DFT results

compound, space group, functional, calculated band gap [eV]
monoclinic Sn2HgO2Cl2, "C2/m, no. 12", hybrid DFT (HSE06), 2.9
Sn2Se3S, Fmm2, hybrid DFT (HSE06), 0.0
monoclinic AsSeCl, "P21/m, no. 11", rSCAN, 1.1
rhombohedral PtHgF6, "R-3, no. 148", DFT (r2SCAN), 2.3